Simulation summary

At the PBEsol level, ordered Sc0.5In0.5N (space group R-3m, No. 166) shows a second-order elastic constant C33 of 375.4 GPa and a second-order elastic constant C44 of 103.7 GPa.